DFT results

compound & symmetry & functional & remark & HSE06 hole effective mass along the heaviest direction [m_e] \\
\hline
Sr$_{3}$Cd$_{2}$Sb$_{2}$F$_{4}$ & I4/mmm, no. 139 & HSE & or more & 50 \\